DFT results

- SrP<sub>2</sub>Se<sub>6</sub> (space group P-1, triclinic): r2SCAN formation energy per atom -0.5 eV per atom
- AuScGe (space group F-43m, cubic): SCAN formation energy per atom -1.0 eV per atom
- PtNiS<sub>2</sub> (space group P2/m, monoclinic): r2SCAN+rVV10 formation energy per atom -0.5 eV per atom
- Zn<sub>3</sub>Os (space group P6<sub>3</sub>/mmc, hexagonal): r2SCAN formation energy per atom 0.1 eV per atom